r²SCAN run on NaBaP3O9·3H2O (P-1) finished: elastic constant (C11) = 62.1 GPa, elastic constant (C12) = 18.5 GPa, elastic constant (C13) = 20.0 GPa, elastic constant (C22) = 63.1 GPa, elastic constant (C23) = 16.5 GPa, elastic constant (C33) = 51.6 GPa